First-principles data

zinc blende GaAs (No. 216), Be_Ga–Liᵢ pair, charge 0, C3v symmetry, local vibrational mode: the 4th highest of 4 by r²SCAN (remark: may depend on the cell's size and k-points) → angular deviation from ⟨111⟩ of the motion of the lithium atom in the defect 0 degrees